Bi2AsS2 (space group C2/m), Sb substituting for Bi (3-fold site), 5% Sb by HSE06 → theoretical largest Eg near the Fermi energy 0.785 eV, theoretical HOMO-LUMO energy gap ΔEHL 0.785 eV